Task: estimate the DFT-r2SCAN result for Mo2Si (space group #140).
Answer: wavenumber of the lowest-lying optical phonon at the Brillouin zone centre (negative if imaginary) 142.4 1/cm

Q: What does DFT (LDA) give for BaMgF2 (space group #166)?
A: The wavenumber of the lowest-lying optical phonon at the Brillouin zone centre (negative if imaginary) is 78.27 1/cm.

Task: estimate the PET-MAD-S 1.6 (machine-learned potential) result for AgAuCuSbSe4 (space group #16).
Answer: wavenumber of the lowest-lying optical phonon at the Brillouin zone centre (negative if imaginary) -61.78 1/cm

Task: estimate the DFT-r2SCAN result for MgRuPdIn (space group #216) ((111)-plane biaxial strain: -2.4%, cell clamped out of plane).
Answer: wavenumber of the lowest-lying optical phonon at the Brillouin zone centre (negative if imaginary) 169.9 1/cm